Calculated properties

Al-doped orthorhombic Pbcn HfO₂ with 6.25% of cation sites doped and charge-compensating O vacancies on 1.56% of O sites, clamped to the polar phase's (111) plane at +3% biaxial strain, in its own lowest orientation, one quasi-random Hf30Al2O63 cell by r2SCAN+rVV10 => V/N_cation 35.69 Å³, average biaxial film stress σf (compressive negative) 3.5 GPa
wurtzite-type AlN with charge-balanced vacancy concentrations of 2.08% on the cation sublattice and 2.08% on the N sublattice, stress-free, Al47N47 cell by r2SCAN+rVV10 => V/N_cation 20.92 Å³, lattice constant ratio (c/a) 1.598, mean wurtzite internal parameter u 0.3880